Calculated properties

With r2SCAN meta-GGA, we obtain for a neutral Co antisite on the Pt site in Pt2CoCr (P4/mmm) (relative to the pure elements, supercell of 32 atoms) (remark: doubtful: the cell may not be fully relaxed) an E_f of 0.97 eV.

Calculations on Nb substituting for Ta in TaCoSi (Pnma) (1 in 8) with DFT (PBEsol) yield an electronic density of states near the Fermi level (within about 0.4 eV) of 0.468 states/eV per atom.